First-principles data

r2SCAN+rVV10 gives a sheet of In₂SiS₃ (space group P1̄) (3 layers) a VBM depth below vacuum of 5.0 eV.